Task: estimate the MS2 result for BeSeO (P2$_1$3, No. 198) (remark: doubtful: it includes the strain energy of another functional's geometry).
Answer: E$_{mix}$ (ref. BeO$_2$ and BeSe$_2$, both Pa-3) 187.2 meV/atom